Simulation summary

formula  symmetry  case  theory  remark  result
Cd6 Mg1 Te7  R3m  -  DFT-PBEsol  -  electron effective mass 0.07 m_e
Mg2BrI3  Pm  -3% uniaxial strain along [010]  rVV10  -  average volume per atom 32.5 Å^3/atom
Mg3 Mo1 Rh6 W2  Cmmm  -  SOGGA  -  E<sub>form</sub> -0.29 eV per atom
RbKO  F-43m  -  DFT-PBEsol  -  calculated lowest direct bandgap 2.259 eV
PbFCl-type LaSeF  -  -  rev-vdW-DF2  -  directionally averaged hole effective mass (harmonic mean) 0.446 m_e
Nb6 Pd1 Ta1  Pm-3  -  optB88-vdW  -  density of electronic states g(E) within roughly 0.2 eV on either side of the Fermi level 1.450 states/eV per atom
C4 Ge1 Pb2 Si3  I-4m2  -  DFT (LDA)  -  density of electronic states g(E) within roughly 0.2 eV on either side of the Fermi level 0.109 states/eV per atom
Te2 V1  P-3m1  with the lattice vectors of SnTe<sub>2</sub>  DFT-HSE06  -  calculated E<sub>g</sub> 0.00 eV
As1 Ga2 In3 P4  Imm2  -  PET-MAD-S 1.6 (machine-learned potential)  -  average volume per atom 23.9 Å^3/atom
NbW4Mo  C2/m  -  LAK  -  density of electronic states g(E) within roughly 0.2 eV on either side of the Fermi level 0.344 states/eV per atom
Ir2 V1 Zn1  P4/mmm  -2% biaxial strain parallel to (001)  DFT-PBEsol  -  lowest ω<sub>opt</sub>(Γ) (< 0 if imaginary) 88.05 cm^-1
VZn2Al  P4/mmm  on the lattice of NbZn2Al  DFT-HSE06  without LO-TO splitting  ω<sub>max</sub>(Γ) 278 cm^-1